First-principles data

The (100) surface of LiGaSSe [Pmn21] (9.7 Å film) was studied in r²SCAN, where its electron affinity equals 3.63 eV.

AlGa2As3(11-20) [P3m1] (8.1 Å thin film) was studied in GGA-PBE, where its surface energy equals 0.60 J/m².

Within r2SCAN+D4, HgCdSeTe [R3m] is found to have a volume of 31.9 Å³ per atom.

Al3B2P5(100) [Imm2] (5.4 Å thin film) was studied in GGA-PBE, where its surface energy equals 0.96 J/m².

Within vdW-DF-cx, In4TeSeS2 [Cm] is found to have a hole mass (harmonic mean over directions) of 0.182 m_e.

Within GGA-PBEsol, Sn4Cu3Au(10-10) [P-3m1] (7.2 Å thin film) is found to have a surface energy of 0.91 J/m².

Within GGA-PBEsol, TaHfC2 [R-3m] is found to have a density of states within about 0.4 eV of the Fermi level of 0.245 states/eV per atom.

Within DFT-LDA, the neutral point defect H(i) in C [Fmmm] (24-atom cell, chemical potentials of the pure elements) (remark: doubtful: it includes the strain energy of another functional's geometry) is found to have a formation energy of 1.26 eV.

Ge7C(010) [Cm] (5.7 Å thin film) was studied in SevenNet-l3i5 (machine-learned potential), where its surface energy equals 0.59 J/m².

AlMnBi2O6 [R3] was studied in GGA-PBEsol, where its density equals 8.545 g/cm³, its mean distance to the nearest neighbour equals 2.003 Å, its lattice constant a equals 5.456 Å, its lattice constant c equals 13.48 Å, its mean distance from Al to its 6 nearest neighbours equals 1.930 Å and its mean distance from Mn to its 6 nearest neighbours equals 2.008 Å.

Within GGA-PBE, Ba2CaHf2ZrO9 [Amm2] is found to have a mean distance from Zr to its 6 nearest neighbours of 2.101 Å.

vacancy-ordered double perovskite Cs2TeCl6 [Fm-3m] was studied in PBE+D3(BJ), where its hole mass (harmonic mean over directions) equals 2.228 m_e.

Within GGA-PBE, In2Al2BP5 [Cm] is found to have a volume of 20.7 Å³ per atom.

Within HSE03, the (110) surface of chalcopyrite CuAlSe2 [I-42d] (3.9 Å film) is found to have a calculated band gap of 3.25 eV. Experimentally, bulk CuAlSe2 (chalcopyrite, I-42d) has a band gap of 2.67 eV (298 K).

Within GGA-PBEsol, MoFeSi2 [P2_1] is found to have a volume of 12.6 Å³ per atom.

Within PET-OMAD-S (machine-learned potential), the neutral point defect C(Si) (site 1 of 3) in SnSi3CGe3 [P3m1] (32-atom cell, chemical potentials of the pure elements) is found to have a formation energy of 1.93 eV.

Within MACE-MPA-0 (machine-learned potential), PtHfSi [Pnma] is found to have a formation energy of -1.11 eV per atom.

Within GGA-PBE, the neutral point defect V(Al) (site 3 of 8) in ordered AlP0.375As0.625 [R3m] (48-atom supercell) (remark: doubtful: the moment doesn't fit the electron count, so bands are partly filled on this k-mesh) is found to have a net spin moment of the cell of 1.676 μB and a largest spin moment on one atom of 0.398 μB.

The point defect Ge(Ga) in AlGaIn2Sb4 [Pmm2] (1 out of 4) was studied in rSCAN, where its calculated gap between filled and empty levels equals 0.000 eV.

The neutral point defect V(Y) (site 1 of 2) in cubic Y2O3 [Ia-3] (in the oxygen-rich limit, using a cell of 40 atoms) was studied in MACE-MPA-0 (machine-learned potential), where its formation energy equals 2.87 eV.

rock-salt ZnO(001) [Fm-3m] (6.4 Å thin film) was studied in PBEsol+D3(BJ), where its electron affinity equals 3.75 eV. Experimentally, ZnO (P63mc) has an electron affinity of 4.35 eV (approximate).

Within PBE+rVV10L, IrCoSi2 [Pmn2_1] is found to have a formation energy of -0.61 eV per atom.

Within GGA-PBEsol, the point defect C(P) in antifluorite Ir2P (1 out of 8) (remark: doubtful: it includes the strain energy of another functional's geometry) is found to have a substitution energy of 4.27 eV.

Co3Al [Pm-3m] was studied in PET-OMat-S (machine-learned potential), where its shear modulus (Hill average) equals 43.21 GPa, its Young's modulus (Hill average) equals 119.6 GPa, its energy of mixing from Al and Co in the Fm-3m structure equals -194.0 meV/atom and its Poisson's ratio (Hill average) equals 0.384.